Simulation summary

| compound | space group | case | functional | result |
|---|---|---|---|---|
| La4Si2O7S3 | I41/amd | F on O's site, site 32i at 0.12 0.11 0.04, in the growth that favours it most | r2SCAN with HSE06 band edges | formation energy with Fermi level at valence band top (charge +1) -1.02 eV; formation energy with Fermi level at valence band top (charge -1) 5.01 eV |
| (101) Ag₂GaAlSe₄ surface | I-4 | Se-terminated, with Al beneath, from the bulk band edges | r2SCAN+rVV10 | electron affinity 4.61 eV |
| (111) orthorhombic cordierite Mg₂Al₄Si₅O₁₈ surface | - | terminated by a half layer of O, with MgO beneath, from the bulk band edges | HSE | ionization potential 8.87 eV |
| (010) wurtz-kesterite Ag₂FeSiS₄ surface | - | S-terminated, with AgFeS beneath, from the bulk band edges | HSE | electron affinity 3.85 eV |
| (101) Zr₂Pt₂GaBi surface | I-42d | Pt-terminated, with ZrBi beneath, from the bulk band edges | HSE | ionization potential 4.47 eV |
| MgZn3S4 | I-42m | interstitial H | r2SCAN with HSE06 band edges | transition level above valence band (+1/-1) 2.25 eV; transition level below conduction band (+1/-1) 1.37 eV |
| hexagonal BN | - | aluminum-on-boron substitution (Al_B) | HSE | net spin moment (charge 0) 0 μB |
| Nd₂BiN | P4/nmm | - | r2SCAN+rVV10 | volume 25.9 Å³/atom |